First-principles data

Compound	Space group	Case	Functional	Result
La3YN4	I-43m	-	r2SCAN	magnetic moment per atom 0.00 μ_B/atom
MgGa2GeN4	I-42m	temperature: 300	r2SCAN	r2SCAN BTE lattice thermal conductivity along c at room temperature 89.52 W/(m K); lattice thermal conductivity enhancement on isotopic purification at room temperature (r2SCAN) 8.8 %